Computed values

KYIn2Cl6 in R3, Va_Cl⁰ (site 1 of 2), vs. pure elements, 30 atoms/cell by HSE06 (remark: doubtful: it includes the strain energy of another functional's geometry) => defect formation enthalpy ΔH_f 4.00 eV
TiCo2B4 in Immm, Va_B⁰ (3-fold site), vs. pure elements, 35 atoms/cell by r2SCAN+rVV10 => defect formation enthalpy ΔH_f 2.55 eV
Cd3ZnSe2Te2 in Pmm2, Va_Te⁰ (next to 2 Cd and 2 Zn), vs. pure elements, 32 atoms/cell by MACE-MPA-0 (machine-learned potential) => defect formation enthalpy ΔH_f 2.33 eV
ScPd6Sb in P4/mmm, O_i⁰, vs. pure elements, 32 atoms/cell by r2SCAN => defect formation enthalpy ΔH_f 0.10 eV
Pb2Sn3HgTe6 in P-1, neutral Sn vacancy (site 1 of 2), 36-atom cell, from the pure elements by PBEsol => defect formation enthalpy ΔH_f 0.94 eV
ZrPt2Si2 in P4/nmm, neutral Zr interstitial, 40-atom cell, from the pure elements by r2SCAN (remark: doubtful) => defect formation enthalpy ΔH_f 3.74 eV
Ca3LaSn12 in P4/mmm, Va_Sn⁰ (site 3 of 5), vs. pure elements, 32 atoms/cell by MACE-MPA-0 (machine-learned potential) => defect formation enthalpy ΔH_f 0.56 eV
Ta4CoSi in P4/mcc, Va_Ta⁰, vs. pure elements, 24 atoms/cell by LDA (remark: doubtful: it includes the strain energy of another functional's geometry) => defect formation enthalpy ΔH_f 4.27 eV
ZrPt6Al in P4/mmm, Pt_Zr⁰, vs. pure elements, 32 atoms/cell by r2SCAN => defect formation enthalpy ΔH_f 5.09 eV
VRuCoSi3 in R3m, H_i⁰, vs. pure elements, 24 atoms/cell by AM05 (remark: doubtful: it includes the strain energy of another functional's geometry) => defect formation enthalpy ΔH_f 0.14 eV
Sc9Al3N2 in P-3m1, neutral N vacancy, 28-atom cell, from the pure elements by HSE06 (remark: doubtful: it includes the strain energy of another functional's geometry) => defect formation enthalpy ΔH_f 4.76 eV
Sr2La4Sn3O2 in I4/mmm, neutral Sr vacancy, 33-atom cell, from the pure elements by PBEsol => defect formation enthalpy ΔH_f 3.31 eV